[r2SCAN + SOC] C5H3Ag2N3O5 (P21/c): valence spin splitting = 0.00 meV, valence spin splitting coefficient α = 0.00 eV Å, conduction spin splitting = 0.00 meV, conduction spin splitting coefficient α = 0.00 eV Å
[r2SCAN + SOC] Mg2AlO5B (#55): valence spin splitting = 0.00 meV, valence spin splitting coefficient α = 0.00 eV Å, conduction spin splitting = 0.00 meV, conduction spin splitting coefficient α = 0.00 eV Å
[r2SCAN + SOC] Rb2MgThSe4 (P2/m): valence spin splitting = 0.00 meV, valence spin splitting coefficient α = 0.00 eV Å, conduction spin splitting = 0.00 meV, conduction spin splitting coefficient α = 0.00 eV Å
[r2SCAN + SOC] Ti4Sr3RaO12 (#123): valence spin splitting = 0.00 meV, valence spin splitting coefficient α = 0.00 eV Å, conduction spin splitting = 0.00 meV, conduction spin splitting coefficient α = 0.00 eV Å
[r2SCAN + SOC] langbeinite sulfate of potash magnesia: valence spin splitting = 5 meV, conduction spin splitting = 0.00 meV
[r2SCAN + SOC] Ba5B4O10F2 (#15): valence spin splitting = 0.00 meV, valence spin splitting coefficient α = 0.00 eV Å, conduction spin splitting = 0.00 meV, conduction spin splitting coefficient α = 0.00 eV Å
[r2SCAN + SOC] strontium magnesium fluoride (SrMgF4) (#63): valence spin splitting = 0.00 meV, valence spin splitting coefficient α = 0.00 eV Å, conduction spin splitting = 0.00 meV, conduction spin splitting coefficient α = 0.00 eV Å
[r2SCAN + SOC] ThLiCsTe3 (#63): valence spin splitting = 0.00 meV, valence spin splitting coefficient α = 0.00 eV Å, conduction spin splitting = 0.00 meV, conduction spin splitting coefficient α = 0.00 eV Å
[r2SCAN + SOC] Be3Rb4O5 (#15): valence spin splitting = 0.00 meV, valence spin splitting coefficient α = 0.00 eV Å, conduction spin splitting = 0.00 meV, conduction spin splitting coefficient α = 0.00 eV Å
[r2SCAN + SOC] C10H21NO7Zn (P-1): valence spin splitting = 0.00 meV, valence spin splitting coefficient α = 0.00 eV Å, conduction spin splitting = 0.00 meV, conduction spin splitting coefficient α = 0.00 eV Å
[r2SCAN + SOC] LaTlK2O4 (#10): valence spin splitting = 0.00 meV, valence spin splitting coefficient α = 0.00 eV Å, conduction spin splitting = 0.00 meV, conduction spin splitting coefficient α = 0.00 eV Å
[r2SCAN + SOC] C5H15NO7P2 (#2): valence spin splitting = 0.00 meV, valence spin splitting coefficient α = 0.00 eV Å, conduction spin splitting = 0.00 meV, conduction spin splitting coefficient α = 0.00 eV Å